formula & symmetry & system & theory & result \\
\hline
SrPtZn & P63/mmc & (11-20) surface, 8.7 Å film & vdW-DF2 & workfunction 3.6 eV \\
La3Bi2Se & P-3m1 & - & DFT (r2SCAN) & calculated energy gap 0.0 eV \\